r2SCAN+U run on BeCoO2 in Pna21 finished: formation energy = -2.11 eV per atom
r2SCAN+rVV10 run on CoNiSn in P63/mmc finished: max. atomic moment = 1.64 μ_B, saturation magnetisation μ_0M_s = 0.00 T, modulus of the electron spin polarization P(E_F) = 0.0 %, magnetic energy difference ΔE = E_other − E_FM (lowest-energy other order) = -36 meV per magnetic atom
r2SCAN run on BaSiB2O6 in P21/c finished: formation energy = -2.94 eV per atom
PBE run on UIrGe2 in Immm finished: crystallographic density D_x = 12.46 g/cm³, E_compound − E_competing phases = 15 meV atom⁻¹, cohesive energy per atom = 5.71 eV per atom, DOS at E_F = 1.17 per eV per atom
PBE run on NaNbB4 in Immm finished: G = 152 GPa, modulus of elasticity in tension = 351 GPa
r2SCAN run on orthorhombic CrB, NSP calculation finished: calculated E_gap = 0.00 eV; vs observed: CrB (orthorhombic, Bf type, Cmcm): band gap = 0 eV (metallic, no gap)
r2SCAN+U run on KMnO2 in I-42d finished: calculated direct band gap = 1.30 eV
r2SCAN+rVV10 run on HgAt in I4/mmm finished: crystallographic density D_x = 9.25 g/cm³, E_compound − E_competing phases = -22 meV atom⁻¹
r2SCAN run on Hf2Fe3P in P63/mmc finished: max. atomic moment = 2.10 μ_B, saturation magnetisation μ_0M_s = 0.00 T, modulus of the electron spin polarization P(E_F) = 0.0 %, magnetic energy difference ΔE = E_other − E_FM (lowest-energy other order) = 0.0 meV per magnetic atom
r2SCAN+U run on K6Ni5Mn6O23 in P1 (remark: the magnetic order is undecided) finished: max. atomic moment = 2.63 μ_B, saturation magnetisation μ_0M_s = 0.23 T, magnetic energy difference ΔE = E_other − E_FM (lowest-energy other order) = -19 meV per magnetic atom
r2SCAN run on Mn6FeCo3 in P4/nmm finished: cell volume per atom = 12.7 Å^3/atom
r2SCAN run on LiPO3 in Pbcn finished: electronic dielectric permittivity ε_el (r2SCAN meta-GGA) = 2.38
r2SCAN run on Ta2CN in R-3m finished: calculated E_gap = 0.00 eV
r2SCAN run on Mg(BrO3)2 in P21 finished: formation energy = -0.54 eV per atom
r2SCAN run on UNi2Si2 in P4/nmm finished: G = 82 GPa, modulus of elasticity in tension = 208 GPa
r2SCAN run on Pt2HfIn in P63/mmc finished: cell volume per atom = 18.5 Å^3/atom